First-principles data

Task: estimate the r²SCAN-D4//PBE0-D3(BJ) result for the gas-phase reaction BiH2Et → BiH3 + C2H4 (remark: not checked against measurements).
Answer: ΔrH(298 K) 105.0 kJ mol⁻¹

Task: estimate the PBE0-D3(BJ) result for the gas-phase reaction SnCl3(OEt) → SnHCl3 + MeCHO (remark: not checked against measurements).
Answer: ΔrH(298 K) 85.4 kJ mol⁻¹ and molar reaction entropy Δ_rS_m at 298 K and 1 bar 164 J/(mol K)

Q: What does PW6B95-D3(BJ)//ωB97X-D3(BJ) give for the oxidative addition reaction CuCl + HI → CuHClI in the gas phase (remark: the same calculation in ωB97M-V missed its lab check on transition metals' reaction enthalpies; a species has a lower, rearranged form; a species is a high-lying triplet, not what would really form)?
A: The reaction enthalpy ΔHr (298 K) is 97.2 kJ mol⁻¹.

Task: estimate the r²SCAN+rVV10//PBE0-D3(BJ) result for the gas-phase reaction Rh(C2H4)2(acac) → Rh(C2H4)2 + acac (acac: acetylacetonate) (remark: not checked against measurements).
Answer: heat of reaction, ΔH, at 298 K 378.9 kJ mol⁻¹

Q: What does CCSD(T)//ωB97X-D3(BJ) give for the gas-phase ligand-exchange reaction RuF₅ + Si₂H₆ → RuHF₄ + SiH₃SiH₂F (remark: not checked against measurements)?
A: The reaction enthalpy ΔHr (298 K) is -217.2 kJ mol⁻¹.

Q: What does rev-vdW-DF2//PBE0-D3(BJ) give for the gas-phase reaction Al(CH3)2Cl → Al(CH3)Cl + CH3 (remark: not checked against measurements)?
A: The heat of reaction, ΔH, at 298 K is 327.5 kJ mol⁻¹.

Task: estimate the ωB97M(2)//PBE0-D3(BJ) result for the gas-phase reaction TaI5 + SiH4 → TaHI4 + SiH3I (remark: not checked against measurements).
Answer: ΔrH(298 K) 34.9 kJ mol⁻¹

Q: What does CCSD(T)//PBE0-D3(BJ) give for the gas-phase reaction MoCl4 + H2 → MoHCl3 + HCl (remark: not checked against measurements)?
A: The ΔrH(298 K) is 87.8 kJ mol⁻¹.

Q: What does r²SCAN-D4//PBE0-D3(BJ) give for the gas-phase reaction TaCl3 → TaCl2 + Cl (remark: a ground state's spin is unsure)?
A: The heat of reaction, ΔH, at 298 K is 469.9 kJ mol⁻¹.

Q: What does r²SCAN+rVV10//PBE0-D3(BJ) give for the gas-phase reaction Al(CH2CHCH2)I2 → Al(CH2CHCH)I + HI (remark: not checked against measurements)?
A: The heat of reaction, ΔH, at 298 K is 238.1 kJ mol⁻¹.

Q: What does r²SCAN-D4//PBE0-D3(BJ) give for the gas-phase reaction ZnCl(OiPr) → ZnCl(OH) + propene (remark: not checked against measurements)?
A: The ΔrH(298 K) is 64.0 kJ mol⁻¹.

Q: What does CCSD(T)//PBE0-D3(BJ) give for the gas-phase reaction La(OEt)3 → LaH(OEt)2 + MeCHO (remark: not checked against measurements)?
A: The ΔrH(298 K) is 242.9 kJ mol⁻¹.